Computed values

1. surface reaction CHCHO_ads → HCO_ads + CH_ads over Mo(110): harmonic transition-state theory on optB88-vdW//rev-vdW-DF2 (remark: the same calculation in rev-vdW-DF2 missed its lab check on barriers) log10 kf(200 °C) in s⁻¹ 5.7, log10 kf(300 °C) in s⁻¹ 7.0, log10 kf(400 °C) in s⁻¹ 7.9, lg(k_rev/s⁻¹) at 300 °C, site-normalised, unit coverages 1.6
2. surface reaction CH3C(C)C(C)CH2_ads → CH2C(C)C(C)CH2_ads + H_ads on single-crystal Ru(10-15): harmonic transition-state theory on rev-vdW-DF2 (remark: this method missed its lab check on barriers) log10 kf(200 °C) in s⁻¹ 5.9, log10 kf(300 °C) in s⁻¹ 7.1, log10 kf(400 °C) in s⁻¹ 7.9, lg(k_rev/s⁻¹) at 300 °C, site-normalised, unit coverages 4.7